{"formula": "triclinic Pb3BiNiNb3O13", "sg": "P1, No. 1", "case": "element: O", "xc": "r2SCAN, initial state alone", "mean initial-state estimate of the O 1s binding energy [eV]": 527.89, "range of the initial-state estimates of O 1s over the sites [eV]": 1.55}